MS-PBEl gives Cs4Fe2O5 (space group C2/c, #15) (remark: not the ground state) a maximum spin magnetic moment on a single atom of 3.934 μB.

HISS gives the (100) surface of KNa2CrO4 (space group I-42m) (11.5 Å film) a maximum spin magnetic moment on a single atom of 0.855 μB.

PBEsol+SOC gives HfCrFeAl (space group F-43m, #216) a maximum spin magnetic moment on a single atom of 2.506 μB and a highest atom-resolved orbital moment mL in absolute value of 0.051 μB.

HISS gives a 2D slab of NpSeO5 (space group P21/m, #11) (2-layer) a maximum spin magnetic moment on a single atom of 0.814 μB.

PBEsol predicts that Fe2P2O7 (space group P21/c, #14) has a maximum spin magnetic moment on a single atom of 3.468 μB.

r2SCAN predicts that the (11-20) surface of PrAlH6 (space group R-3m) (6.3 Å film) has a maximum spin magnetic moment on a single atom of 1.844 μB.

HSE06 predicts that a neutral Cu interstitial (Cu_i) in K2WCl4Br2 (space group I4/m, #87) (36-atom supercell) has a maximum spin magnetic moment on a single atom of 1.669 μB.

HSE06 predicts that the Cu2FeSnS4 (100) surface (space group I-42m, #121) (film thickness 13.5 Å) (remark: not the ground state) has a maximum spin magnetic moment on a single atom of 3.581 μB.

LDA gives F substituting for O (site 3 of 4) in Pb2MoO5 (space group C2/m) (1 in 20) (remark: doubtful: differences from other cells or methods may come from unequal k-meshes, smearings or other settings) a maximum spin magnetic moment on a single atom of 0.775 μB.

r2SCAN+rVV10 gives the B20 FeSi (001) surface (film thickness 8.8 Å) a maximum spin magnetic moment on a single atom of 2.532 μB.

sX-LDA predicts that a 2D slab of MnPt2Se6 has a maximum spin magnetic moment on a single atom of 4.391 μB.

r2SCAN+rVV10 gives a Ga-for-Si substitution (Ga_Si) in a sheet of SiS2 (6.25% Ga doping) a maximum spin magnetic moment on a single atom of 0.065 μB.

HSE06+D3(BJ) predicts that a neutral H vacancy defect (Vac_H) (site 3 of 3) in NaH3O2 (space group Pbca, #61) (48-atom supercell) (remark: doubtful: differences from other cells or methods may come from unequal k-meshes, smearings or other settings) has a maximum spin magnetic moment on a single atom of 0.294 μB.

HSE06 gives a (100)-oriented film of Fe4Ni5 (~11 Å thick ({110} of the parent cubic lattice)) a maximum spin magnetic moment on a single atom of 3.337 μB.

HSE06 predicts that MnSn4Se5 (space group I4) has a maximum spin magnetic moment on a single atom of 4.512 μB.

BEEF-vdW predicts that the LiCrGe2O6 (010) surface (space group C2/c, #15) (film thickness 8.5 Å) has a maximum spin magnetic moment on a single atom of 2.784 μB.

MS0 gives a Br-for-Se substitution (Br_Se) in HfPtS2Se2 (space group P-3m1, #164) (1 out of 8) a maximum spin magnetic moment on a single atom of 0.089 μB.

LDA predicts that AuInCr4S8 (space group F-43m, #216) has a maximum spin magnetic moment on a single atom of 2.896 μB.

PBEsol+D3 predicts that a neutral S vacancy (next to 2 Ba and 4 Sr) in BaSr3S4 (space group Cmmm) (48-atom cell) has a maximum spin magnetic moment on a single atom of 0.000 μB.

HISS gives a 2D slab of Mn2SnS6 (space group C2/m, #12) (1L) a maximum spin magnetic moment on a single atom of 3.605 μB.

PBEsol predicts that a Sb-for-Se substitution (Sb_Se) in a sheet of In2S2Se (11.1% Sb doping) has a maximum spin magnetic moment on a single atom of 0.260 μB.

HSE06 gives Ni7Sn (space group Fm-3m, #225) a maximum spin magnetic moment on a single atom of 1.168 μB.

PBEsol gives K6Fe2O5 (space group Cm, #8) a maximum spin magnetic moment on a single atom of 2.978 μB.

r2SCAN gives a neutral O interstitial (O_i) in RbAgSiF6 (space group P312, #149) (27-atom supercell) (remark: doubtful) a maximum spin magnetic moment on a single atom of 0.924 μB.

HSE06 gives the (11-20) surface of AgMnSe2 (space group R3m) (5.5 Å film) (remark: not the ground state) a maximum spin magnetic moment on a single atom of 4.283 μB.

r2SCAN gives Ba3Hf2MnO9 (space group P-3m1, #164) a maximum spin magnetic moment on a single atom of 2.664 μB.

DD-r2SCANH gives Ba3Ti2MnO9 (space group P-3m1, #164) a maximum spin magnetic moment on a single atom of 2.866 μB.

r2SCAN gives a Si-for-O substitution (Si_O) in B1 BaO (1 out of 27) (remark: doubtful) a maximum spin magnetic moment on a single atom of 1.075 μB.

HSE06 predicts that CrAlF6 (space group R-3, #148) has a maximum spin magnetic moment on a single atom of 2.580 μB.

r2SCAN predicts that elpasolite Rb2NaCrF6 has a maximum spin magnetic moment on a single atom of 2.549 μB.

r2SCAN gives the CoAg3Al3 (11-20) surface (space group R3m, #160) (film thickness 5.7 Å) a maximum spin magnetic moment on a single atom of 1.865 μB.

HSE12s gives a 2D slab of Fe2Te (space group P-3m1, #164) (2-layer) a maximum spin magnetic moment on a single atom of 3.253 μB.